With r2SCAN+U+rVV10, we obtain for the (011) surface of Ti7F27 in P1 (remark: may be polar) an E$_{surf}$ of 0.27 J m⁻².
Calculations on the (103) surface of Y2RuIr in P4/mmm with DFT (r2SCAN) yield an E$_{surf}$ of 1.79 J m⁻².
Calculations on a (10-11)-oriented surface of NbFeSn in P-62m, No. 189 with DFT (r2SCAN) yield an E$_{surf}$ of 1.46 J m⁻².
Calculations on the (100) surface of Na2GeO3 in Cmc21 with DFT (PBEsol) yield an E$_{surf}$ of 0.41 J m⁻².
Calculations on the (110) surface of LiSr4BiTe3 in Pnma with r2SCAN+rVV10 (remark: perhaps lowered by a distortion) yield an E$_{surf}$ of 0.64 J m⁻².
Calculations on a (01-1)-oriented surface of NaMoSeS in P-1, No. 2 with DFT (r2SCAN) yield an E$_{surf}$ of 0.47 J m⁻².
With DFT (r2SCAN), we obtain for a (0001)-oriented surface of ScNbFeAl$_{3}$ in R-3m, No. 166 an E$_{surf}$ of 1.84 J m⁻².
Calculations on a (100)-oriented surface of Ag$_{2}$CrO$_{4}$ in Pnma, No. 62 (spin-restricted) with DFT (r2SCAN) yield an E$_{surf}$ of 0.45 J m⁻².
Calculations on a (001)-oriented surface of Zr$_{3}$Ge$_{2}$As in I-4m2, No. 119 with DFT (r2SCAN) yield an E$_{surf}$ of 0.59 J m⁻².
Calculations on a (210)-oriented surface of CuMg$_{23}$Cd$_{7}$GaO$_{32}$ in P1, No. 1 with DFT (r2SCAN) (remark: may be polar) yield an E$_{surf}$ of 1.21 J m⁻².
With DFT (PBEsol), we obtain for a (201)-oriented surface of TiTa$_{3}$Si$_{2}$ in Cmmm, No. 65 an E$_{surf}$ of 2.82 J m⁻².
Calculations on a (001)-oriented surface of HfGeSi in Cmcm, No. 63 with DFT (r2SCAN) yield an E$_{surf}$ of 1.27 J m⁻².
With DFT (r2SCAN), we obtain for the (134) surface of CaLaGe3 in Fddd an E$_{surf}$ of 0.74 J m⁻².
With DFT (PBEsol), we obtain for a (114)-oriented surface of Nd$_{2}$CuGa$_{3}$ in Imm2, No. 44 an E$_{surf}$ of 1.26 J m⁻².
With rVV10, we obtain for a (0001)-oriented surface of ScTe$_{2}$ in P-3m1, No. 164 an E$_{surf}$ of 0.24 J m⁻².
With DFT (r2SCAN), we obtain for a (20-1)-oriented surface of Ag$_{2}$CrGe$_{8}$Te$_{11}$ in P1, No. 1 an E$_{surf}$ of 0.25 J m⁻².
Calculations on a (0001)-oriented surface of Sr$_{2}$Th$_{3}$Si$_{3}$C in P6$_{3}$/mcm, No. 193 with DFT (r2SCAN) yield an E$_{surf}$ of 0.91 J m⁻².
With r2SCAN+rVV10, we obtain for the (001) surface of HfTi2O6 in C2/m an E$_{surf}$ of 1.24 J m⁻².
With DFT (r2SCAN), we obtain for a (110)-oriented surface of SrCu$_{2}$Al$_{2}$ in I4/mmm, No. 139 an E$_{surf}$ of 1.10 J m⁻².
With DFT (r2SCAN), we obtain for a (0001)-oriented surface of LiYMgN$_{2}$ in P3m1, No. 156 (remark: may be polar) an E$_{surf}$ of 1.29 J m⁻².
Calculations on the (120) surface of Ti3TaO3N in Amm2 with DFT (r2SCAN) yield an E$_{surf}$ of 2.13 J m⁻².
Calculations on a (10-14)-oriented surface of Ti$_{13}$Ir$_{8}$Sn$_{3}$O$_{3}$ in R-3m, No. 166 with DFT (r2SCAN) yield an E$_{surf}$ of 1.82 J m⁻².
Calculations on a (100)-oriented surface of Zr$_{3}$Au$_{4}$Sn$_{4}$ in P-43m, No. 215 with DFT (r2SCAN) (remark: may be polar) yield an E$_{surf}$ of 1.28 J m⁻².
With DFT (r2SCAN), we obtain for the (11-22) surface of Nb3W2Si3C in P63/mcm an E$_{surf}$ of 2.34 J m⁻².
Calculations on a (11-20)-oriented surface of BiAu$_{3}$O$_{6}$ in R3m, No. 160 with DFT (r2SCAN) yield an E$_{surf}$ of 0.63 J m⁻².
With r2SCAN+rVV10, we obtain for a (100)-oriented surface of Sc$_{3}$MgN in Pm-3m, No. 221 an E$_{surf}$ of 1.41 J m⁻².
Calculations on a (100)-oriented surface of B$_{10}$O$_{9}$N$_{4}$ in Amm2, No. 38 with DFT (r2SCAN) yield an E$_{surf}$ of 0.04 J m⁻².
With DFT (r2SCAN), we obtain for a (0001)-oriented surface of Al$_{3}$CrO$_{6}$ in R3, No. 146 an E$_{surf}$ of 1.83 J m⁻².
Calculations on the (0001) surface of Sc3Ni7B2 in P63/mmc (no spin) with DFT (PBEsol) yield an E$_{surf}$ of 2.22 J m⁻².
With DFT (r2SCAN), we obtain for a (100)-oriented surface of BaIrAs$_{2}$ in C2/m, No. 12 an E$_{surf}$ of 0.56 J m⁻².
Calculations on the (10-10) surface of Ga5O6N in P63mc with r2SCAN+rVV10 (remark: may be polar) yield an E$_{surf}$ of 2.12 J m⁻².
Calculations on the (010) surface of iridarsenite (IrAs2) in P21/c with DFT (r2SCAN) yield an E$_{surf}$ of 1.50 J m⁻².